Computed values

Ti3Te2Se (No. 155); PET-MAD-S 1.6 (machine-learned potential); enthalpy of formation: -0.87 eV/atom
PdAuIn3 (P2/m), 1 + 1 superlattice; optB88-vdW (remark: doubtful: it includes the strain energy of another functional's geometry); enthalpy of formation: -0.23 eV/atom
Cs2PdSb2 (No. 63); r2SCAN; enthalpy of formation: -0.63 eV/atom
TiVN2 (No. 164), 3 + 3 superlattice; r2SCAN; enthalpy of formation: -1.57 eV/atom
Zr3AlC (No. 221); PBEsol; enthalpy of formation: -0.59 eV/atom
TlRbLi2TeSe (No. 6), 2 + 2 superlattice; r2SCAN (remark: doubtful: it includes the strain energy of another functional's geometry); enthalpy of formation: -1.07 eV/atom
Ti2CoRhCu2 (No. 12), 2 + 2 superlattice; PBEsol; enthalpy of formation: -0.39 eV/atom
Hf2TiN (No. 65); OFR2 (remark: doubtful: it includes the strain energy of another functional's geometry); enthalpy of formation: -0.94 eV/atom
SrMgPH (No. 187); RPA@r2SCAN (remark: doubtful: the cell's symmetry or starting geometry may have kept it from a lower structure); enthalpy of formation: -0.93 eV/atom
Zr4Ta2BiSb (No. 123), 2 + 2 superlattice; r2SCAN; enthalpy of formation: -0.28 eV/atom
IrRhGe2 (No. 14), 2 + 2 superlattice; HSE06; enthalpy of formation: -0.60 eV/atom
LaNiCu2 (No. 160); OFR2 (remark: doubtful: it includes the strain energy of another functional's geometry); enthalpy of formation: -0.21 eV/atom